Computed values

formula, case, method, remark, result
two-atom system of uncharged Cr and Y in free space, "head-on impact, CM-frame energies, lowest electronic state obtained", scalar-relativistic CCSD(T), "not checked against measurements; less sure, as one determinant describes the pair poorly", distance of closest approach (at 3 eV) 1.697 Å
two-atom system of uncharged La and Re in free space, "head-on impact, CM-frame energies, lowest electronic state obtained", scalar-relativistic PBE0, not checked against measurements, distance of closest approach (at 1000 eV) 0.761 Å; distance of closest approach (at 3000 eV) 0.563 Å
two-atom system of uncharged Os and Hg in free space, "head-on impact, CM-frame energies, lowest electronic state obtained", scalar-relativistic CCSD(T), "not checked against measurements; lacks spin-orbit coupling, which matters here; less sure, as one determinant describes the pair poorly", distance of closest approach (at 1 eV) 2.318 Å; distance of closest approach (at 3 eV) 2.111 Å; distance of closest approach (at 10 eV) 1.846 Å